rock salt-type AlN:Be,Sn (25% Be, 25% Sn, relative to all cations), cell and ions relaxed to zero stress, single Al₂₄Be₁₂Sn₁₂N₄₈ SQS cell; r2SCAN+rVV10; effective coordination number of Al 5.6; mean Al bond length 2.039 Å; effective coordination number of Sn 5.8; mean Sn bond length 2.148 Å; effective coordination number of Be 3.0; mean Be bond length 1.709 Å
antipolar orthorhombic (Pbca) HfO2 with Al on 12.5% of the cation sites and compensating vacancies on 3.12% of the O sites, clamped to the polar phase's (001) plane at 0% biaxial strain, in its own lowest orientation, one quasi-random Hf28Al4O62 cell; r2SCAN+rVV10; effective coordination number of Al 5.2; mean Al bond length 1.941 Å; effective coordination number of Hf 6.6; mean Hf bond length 2.127 Å; effective coordination number of O 3.3; mean O bond length 2.099 Å
Zn-Hf co-doped h-BN-like AlN (8.33% Zn, 8.33% Hf of cation sites), constrained to be planar, wz (0001) in-plane lattice, ε∥ = +2%, 1 SQS, Al₄₀Zn₄Hf₄N₄₈; r2SCAN+rVV10; effective coordination number of Al 3.8; mean Al bond length 1.879 Å; effective coordination number of Zn 3.9; mean Zn bond length 1.998 Å; effective coordination number of Hf 4.5; mean Hf bond length 2.035 Å
yttrium-doped AlN, hexagonal BN-like polymorph with planarity enforced, 8.33% cation-site doping, wz (0001) in-plane lattice, ε∥ = 0%, 1 SQS, Al₄₄Y₄N₄₈; r2SCAN+rVV10; effective coordination number of Al 3.5; mean Al bond length 1.831 Å; effective coordination number of Y 4.4; mean Y bond length 2.144 Å; effective coordination number of N 3.3; mean N bond length 1.836 Å
rock salt-type Al₀.₇₅Sc₀.₂₅N:Zn,Ti (8.33% Zn, 8.33% Ti, relative to all cations), cell and ions relaxed to zero stress, single Al₂₈Sc₁₂Ti₄Zn₄N₄₈ SQS cell; r2SCAN+rVV10; effective coordination number of Al 5.8; mean Al bond length 2.061 Å; effective coordination number of Sc 5.9; mean Sc bond length 2.162 Å; effective coordination number of Zn 5.8; mean Zn bond length 2.172 Å
Mg/Hf co-doped zinc-blende Al₀.₇₅Sc₀.₂₅N (8.33% Mg and 8.33% Hf, as fractions of cation sites), cell and ions relaxed to zero stress, single Al₂₈Sc₁₂Hf₄Mg₄N₄₈ SQS cell; r2SCAN+rVV10; effective coordination number of Al 4.0; mean Al bond length 1.914 Å; effective coordination number of Sc 3.9; mean Sc bond length 2.070 Å; effective coordination number of Mg 4.0; mean Mg bond length 2.073 Å
Mg-V co-doped h-BN-like AlN (25% Mg, 12.5% V of cation sites), constrained to be planar, cell and ions relaxed to zero stress, single Al₃₀Mg₁₂V₆N₄₈ SQS cell; r2SCAN+rVV10; effective coordination number of Al 4.6; mean Al bond length 1.953 Å; effective coordination number of V 4.3; mean V bond length 1.886 Å; effective coordination number of Mg 4.8; mean Mg bond length 2.068 Å